Simulation summary

HSE06 on r2SCAN geometries gives a Ga atom (bonded to 6 O; 3.42 Å from the defect) at an O vacancy (charge +2; the missing O was bonded to 4 In; nearest metals In at 2.1 Å, In at 2.2 Å, In at 2.2 Å, In at 2.2 Å and Ga at 3.4 Å) in a-InGaO (In:Ga = 1:1) (remark: such values missed their lab check; a learned potential made the glass) a ⁷¹Ga quadrupolar coupling constant C_Q of 12.4 MHz.

HSE06 at r2SCAN's lattice predicts that the N-Fe pair (N_{i}–Fe_{Ga}) in α-GaN (charge 0, Cs symmetry, local vibrational mode: the 2nd highest of 4, mainly a stretch of Fe-N) has a wave number within the harmonic approximation of 837 cm-1.

r2SCAN+rVV10//rev-vdW-DF2 gives Si3H8(ads) → SiH3SiH2SiH2(ads) + H(ads) on TaSi2(10-12) (Si termination, F precoverage 15.7 nm⁻²) (1.53 nm² surface supercell) (remark: the same calculation in rev-vdW-DF2 missed its lab check on clean surfaces' barriers; the surface itself rearranges; the layer rearranges into a lower form than its reference; an adsorbed state may be short-lived; it may split as it lands; the layer has a lower arrangement that the search missed; counts from the reactant's rearranged layer; the search may have missed a lower arrangement of the layer; may include a further rebuilding of the surface) an energy barrier for the surface reaction from the adsorbed initial state of 0.93 eV.

r2SCAN+rVV10 predicts that the band of the rock of CH3 bonded to Si (mixed with the antisymmetric Si-C stretch of CH3 bonded to Si; the 3rd highest in wavenumber of 4 such; one mode per cell) at the reacting site after the step SiMe3Cl → SiMe3* + Cl* on adsorbate-free α-Al2O3(0001) (1.4 nm² supercell) (remark: such values missed their lab check in r2SCAN+rVV10; other bonds also changed, which the equation doesn't show; the product may have lower forms) has a wave number (harmonic) of 753 cm-1.

harmonic transition-state theory on RPBE//rev-vdW-DF2 gives the reaction Si3H8* → SiH3SiHSiH3* + H* on Si-terminated MnP-type RhSi(011) (axes b < a < c) precovered with 4.4 PF3 per nm² (1.58 nm² surface supercell) a log10 of the reactive sticking probability at 300 °C, assuming no blocking by the layer of -23.3.

harmonic transition-state theory on rev-vdW-DF2 gives the reaction Rh(MeCp)(chd)* → Rh(cyclo[CH2CHCHCHCHCH])(MeCp)* + H* on Rh(211) precovered with 7.9 O per nm² (1.78 nm² cell, chd: 1,3-cyclohexadiene) (remark: this method missed its lab check on clean surfaces' barriers; the layer rearranges into a higher form than its reference, and a lower one may exist; an adsorbate's ring lies on the surface, and has nearly left its metal; the surface itself rearranges; may be too fast, as any rise to the separated fragments isn't counted) a log10 of the rate constant of the forward reaction in s⁻¹ at 200 °C of 1.8, a log10 of the rate constant of the forward reaction in s⁻¹ at 300 °C of 3.5 and a log10 of the rate constant of the forward reaction in s⁻¹ at 400 °C of 4.7.

HSE06-D3(BJ)//r2SCAN+rVV10 predicts that a neutral Bi atom on Si's site in Si(001)-(2×1)-H surface with the in-plane lattice strained +1.5% from its unstrained value (surface cell area 2.44 nm²) (remark: r2SCAN+rVV10 missed its lab check; its electronic state is in doubt) has an energy change on moving the atom from the ninth layer to the top layer of 0.41 eV, a segregation energy from the ninth to the second atomic layer, negative if favourable of -0.17 eV, a segregation energy from the ninth to the third atomic layer (between the dimer rows), negative if favourable of -0.18 eV, a layer-9-to-layer-3 segregation energy, beneath-dimer-row position, negative values favour segregation of 0.14 eV, a fourth-layer segregation energy between the dimer rows, referenced to the ninth layer, negative if favourable of -0.12 eV and a segregation energy to the 4th atomic layer from the 9th, under a dimer row (negative = energetically favored) of 0.21 eV.

RPBE//rev-vdW-DF2 predicts that surface-bound Al(CH3)2F on aluminum-terminated NiAl(100) (remark: the same calculation in rev-vdW-DF2 missed its lab check; some starts fell apart, so it may be short-lived) has an adsorbate binding energy (negative = attractive) of -1.16 eV and a ΔEf [Al(s), CH4(g), HF(g), H2(g) reference] of -1.12 eV.

B3LYP-D4/C-PCM predicts that the second intermediate in the aqueous cleavage of the Si-Sb bond of Si(OH)3-SbH2 (a cluster model of antimony-doped silicon) by F⁻ (3 further explicit waters, etchant at 1 mol/L, associative path; at this point: with the bond broken and a new group on the center) has a distance between the central Si and the leaving Sb of 4.358 Å, a new-bond length d(Si–F) of 1.620 Å and a ∠(new bond, bond to LG) of 168 degrees.

r2SCAN gives K diffusion via vacancies in NbC [Fm-3m] (substitutional on the Nb site, paired with V_Nb) a Bader charge of K in the lowest-energy configuration of 0.62 e, a local magnetic moment on K in the most stable configuration of 0 μ_B, a defect relaxation volume in the ground state of 6.5 Å³, a minimum K-C distance in the ground state of 2.47 Å and a minimum K-Nb distance in the ground state of 3.04 Å.

B3LYP-D4/C-PCM with no outer waters predicts that aqueous-phase [Bi(NO3)(OH)(H2O)5]+ (distorted pentagonal bipyramidal, singlet, ligand bound by 1 O; ligand, in any protonation state: nitrate) has a highest harmonic vibrational frequency of 3822 cm-1.

DD-PBE0 gives amorphous gallium zinc oxide (Ga:Zn = 2:1 in atomic ratio) with interstitial oxygen (at a site where it rests at charge 0 as a peroxide ion, with O bonded to Ga at 1.95 Å, Zn at 2.03 Å, Ga at 2.03 Å, and O bonded to Ga at 1.99 Å, Zn at 2.22 Å, Fermi level at the conduction band minimum, against ½O2) (remark: a learned potential made the glass; not checked against measurements, and a related check on crystals missed; one site in one model; includes a lasting rearrangement of the glass) a formation energy at charge -2 of -3.29 eV.

LAK with a full core hole on r2SCAN geometries predicts that an O atom (neighbours Ga at 1.88 Å (which has 5 O), Zn at 1.96 Å (5 O), Zn at 2.00 Å (4 O), Zn at 2.13 Å (5 O)) in amorphous Ga-Zn oxide (Ga:Zn = 1:1) (defect-free, quenched sample 3, 1 eV broadening, energy scale calibrated to ZnO's measured peak) (remark: such values missed their lab check; a learned potential made the glass) has an onset energy of the oxygen K-edge NEXAFS spectrum at the 0.25 Mb level of 532.29 eV, a spectral centroid Ec of the oxygen K-edge absorption in the range 528 to 548 eV of 538.92 eV, a position of the 1st of 2 absorption peaks at the O K edge of 534.4 eV and an energy of the 2nd of 2 maxima in the oxygen K-edge X-ray absorption spectrum of 540.0 eV.

DD-r2SCAN predicts that Cl substituting for Se (Cl_{Se}) in 2H-WSe2 [P63/mmc] (μ_tot(q = +1) = 0 μB, μ_tot(q = 0) = 1 μB) (remark: such values missed their lab check) has a vertical excitation energy from the defect level to the CBM, initial charge state 0 of 0.59 eV and a vertical PL energy, valence band hole captured by the defect at q = 0 of 0.86 eV.

rev-vdW-DF2 gives a parallel bilayer of GaSe-type AlSe on ZrS2 in AbC AbbA stacking (sites lettered from the bottom, anions in capitals, strained to a common lattice) (remark: not checked against measurements) a dipole potential step (upper vacuum relative to lower vacuum) of 118.3 mV, an interlayer shear frequency ωS in the rigid-layer model of 18.7 cm-1 and a LB mode frequency (rigid-layer approximation) of 35.9 cm-1.

harmonic transition-state theory on RPBE//rev-vdW-DF2 gives cyclo[CH2CH2CH2CH2CH2]* + * → cyclo[CH2CH2CH2CH2CH]* + H* on Al-terminated ZrAl3(110) in the D0_23 structure a base-10 logarithm of the per-site reverse rate constant in s⁻¹ at 300 °C and unit coverages of 4.3 and a log10 of the reactive sticking coefficient at 300 °C of -16.7.

DD-PBE0 on r2SCAN+rVV10 geometries predicts that perovskite SrZrO3 with 1 Ta for Zr and 1 N for O in 8 formula units (lowest arrangement found, stress-free, space group P1) (remark: not checked against measurements) has a theoretical bandgap of 4.69 eV.

r2SCAN ΔSCF on HSE06 geometries predicts that a C atom (bonded to 1 H at 1.08 Å and 3 Si at 1.85 to 1.86 Å; bonded to the added H; 3.9 Å into the 4H-SiC from the interface at the Si face (0001) of 4H-SiC) at a Si vacancy with added 3 H (charge -1; 3.4 Å into the 4H-SiC from the interface at the Si face (0001) of 4H-SiC) in a stack of 4H-SiC slab with SiO2-covered polar surfaces (remark: atoms' shifts narrowly missed their lab check; one small model of the interface) has an EB(C 1s, with defect) − EB(C 1s, same atom without defect) of -0.46 eV.

collision-limit rate theory on PBE0-D3(BJ)//ωB97X-D3(BJ) gives the gas-phase formation of Ta(C2H5)(CH3O)4 and Zn(C2H5)(CH3O) from Ta(CH3O)5 and Zn(C2H5)2 via ligand exchange (remark: not checked against measurements; no saddle was found, and the real rate may be far lower) an upper limit to log₁₀ k at 100 °C (high-pressure limit, k in cm³ molecule⁻¹ s⁻¹) of -19.3, an upper limit to log₁₀ k at 200 °C (high-pressure limit, k in cm³ molecule⁻¹ s⁻¹) of -17.0, an upper limit to log₁₀ k at 300 °C (high-pressure limit, k in cm³ molecule⁻¹ s⁻¹) of -15.6 and an upper limit to log₁₀ k at 400 °C (high-pressure limit, k in cm³ molecule⁻¹ s⁻¹) of -14.5.

r2SCAN on HSE06 geometries predicts that the Y-B pair (Y_{Al}–B_{Al}) in wurtzite AlN [P63mc] (charge -1, spin 1/2, about Cs symmetry, nucleus: Y with 5 N at 2.16 to 2.62 Å, part of the defect, 3.17 Å from the atom with the most spin) (remark: the isotropic part lacks core polarization) has an isotropic hyperfine constant a of yttrium-89 of -17.5 MHz and an A_dip(⁸⁹Y) (A∥ = A_iso + 2A_dip) of -0.67 MHz.

r2SCAN+rVV10 predicts that the etch step (*Si)2(*SiCl)GeCl + HCl(g) → (*Si)(*SiCl)GeCl2 + *SiH (HCl breaking the Ge-Si back bond) on Si0.5Ge0.5(100)-(2×1), with one Cl on each dimer atom (at the Ge that starts bonded to Cl at 2.16, Si at 2.40, Si at 2.41 and Si at 2.46 Å, whose 2.41 Å bond breaks, 1.22 nm² cell) (remark: its k-points omit Γ, so the gap may be too wide; one random arrangement of the alloy) has a theoretical HOMO–LUMO gap of the thin slab before the step, including surface states of 1.48 eV, a theoretical transition-state bandgap of the thin slab with surface states of 1.20 eV and a theoretical thin-slab energy gap with the products still on the surface, taking surface states into account of 1.52 eV.

r2SCAN+rVV10 predicts that the reaction Ni(CO)4 → Ni(CO)3* + CO* (dissociative adsorption) on pristine Co(0001) surface (surface cell area 0.84 nm²) has a ZPE contribution to the surface reaction barrier Ea, referenced to the adsorbed reactant of 0.00 eV, a ZPE(TS) − ZPE(separated reactants) of -0.05 eV, a zero-point vibrational contribution to ΔE_ads in the pre-reaction state of -0.04 eV and a zero-point energy correction to the reaction energy from the separated reactants to the product of -0.03 eV.

CCSD(T)//ωB97X-D3(BJ) predicts that the gas-phase dissociative ionization e⁻ + ZnMe2(OMe2) → ZnMe2⁺ + Me2O + 2 e⁻ (remark: not checked against measurements) has a thermodynamic threshold energy at 0 K of 9.33 eV.

r2SCAN gives an extra Ir atom in amorphous Sc2O3 (charge +3, mean over cells' lowest sites) (remark: a learned potential made the glass) a Bader charge on the Ir atom of 1.23 e and a net spin moment of 1 μ_B.

rev-vdW-DF2 gives atomic O on the stepped Ir(211) surface (adsorbate density 5.5 O nm⁻² (4/cell), lowest-energy position of the weakest-bound atom, remaining adsorbates on the surface) a height of the oxygen atom over the uppermost atoms of the pristine surface of 1.50 Å, a minimum O–Ir interatomic distance of 1.94 Å, a distance d_O–O to the nearest neighbouring O of the overlayer of 2.73 Å and an O Bader charge of -0.64 e.

r2SCAN predicts that a Ga atom (bonded to 4 O; 2.40 Å from the defect) at an O vacancy (charge +2; the missing O was bonded to 1 In and 2 Ga; nearest metals Ga at 2.3 Å, Ga at 2.4 Å, In at 2.6 Å, Zn at 2.8 Å and Ga at 3.1 Å) in amorphous mixed oxide of indium, gallium and zinc in the atomic proportions 2:3:1 (remark: not checked against measurements; a learned potential made the glass; includes a lasting rearrangement of the glass; without the cell's charged background, about 0.2 eV higher per unit of positive charge; with the core hole its sign may differ) has an initial-state Ga 1s core-level shift (CLS) from the mean Ga binding energy in the defect-free film of -0.10 eV and a Ga 1s BE shift (initial state only, same atom, defective minus pristine) of -0.01 eV.

HISS gives Ga-on-Si substitution near the SiO2/polar Al0.25Ga0.75N interfaces (5.8 Å inside the a-SiO2 layer, measured from interface 2 with the N-face (000-1) of Al0.25Ga0.75N, site bonded to 4 O atoms) (remark: one site in one model; includes a wider rearrangement of the stack; involves a charge at which the stack's own anions bond to each other; the same calculation in HSE06 missed its lab check) an effective correlation energy U_eff at charge state 0 of -0.14 eV.

r2SCAN-D4/SMD//B3LYP-D4 predicts that Ge–Sn bond oxidation in GeF3-SnH3 (GeSn cluster model) by aqueous H2O2 (3 additional explicit water molecules, 1 M etchant, stepwise oxidation) (remark: this method missed its lab check) has a G(first intermediate, adduct) − G(separated reactants) at 25 °C of 22.5 kJ/mol, a Gibbs energy of the second transition state relative to the separated reactants (Sn-O forms, Ge-Sn breaks and Ge-O breaks, 25 °C) of 71.0 kJ/mol, a relative Gibbs free energy of intermediate 2 at 25 °C (bond broken and not replaced, separated reactants = 0) of 24.8 kJ/mol, a Gibbs energy of the third transition state relative to the separated reactants (Sn-O forms and Sn-O breaks, 25 °C) of 57.5 kJ/mol and a Gibbs free energy of INT3 relative to separated reactants (bond broken, nothing in its place, 25 °C) of 35.2 kJ/mol.

a collision-limit estimate on ωB97M(2)//PBE0-D3(BJ) gives the gas-phase reaction InH2(SiH3) → InH(SiH3) + H (remark: not checked against measurements) an upper bound on log10(k∞/s⁻¹) at 200 °C of -16.1, an upper bound on log10(k∞/s⁻¹) at 300 °C of -10.4 and an upper bound on log10(k∞/s⁻¹) at 400 °C of -6.4.

HSE06-D3(BJ)//r2SCAN+rVV10 with a ωB97M-V cluster correction gives the etch step (*Ge)2(*GeH)GeBr + HCl(g) → (*Ge)2GeBrCl + *GeH2 (HCl breaking the Ge-Ge dimer bond) on (100) germanium with a 2×1 dimer reconstruction and every dimer atom singly H-terminated (1.28 nm² supercell) (remark: not checked against measurements) an adsorption energy E_ads before reaction (negative = exothermic) of -0.23 eV and a ΔE (separated reactants → product) of 0.05 eV.

TASK on r2SCAN geometries gives Pmc21 MgZnO2 doped with 2.6×10^21 cm^-3 In on Zn sites (12.5% substitution) (chemically ordered alloy, periodic neutral impurities, r2SCAN lattice of the undoped host, spin-orbit coupling neglected) (remark: not checked against measurements) a height of the Fermi level above the conduction band bottom for rigid-band doping of the pure crystal to the same free-electron density of 1.484 eV and a density of states at EF with the host bands unperturbed and EF shifted to give the same electron concentration of 3.4e+21 per eV per cm³.

r2SCAN gives a Si dangling bond (three Si back-bonds) near the interface of SiO2 on Si0.75Ge0.25(001) coherently strained to Si (0.8 Å into the Si0.75Ge0.25 from interface 2, total charge -1, reaction: Si-H → bare Si + H in a nearby bond) (remark: one path at one site in one model; the products have a lower arrangement; only H's modes are counted, with one too many at the saddle; the same calculation in HSE06 missed its lab check) a forward-barrier shift from zero-point motion with hydrogen of -0.020 eV, a ZPE correction to Ea,fwd with D in place of H of -0.014 eV, a zero-point vibrational energy correction to the reverse activation barrier, ordinary hydrogen (¹H) of 0.015 eV, a ΔZPE‡_rev (D) of 0.011 eV, a ΔE_ZPE (reaction, H) of -0.035 eV and a ΔZPE of reaction for D of -0.024 eV.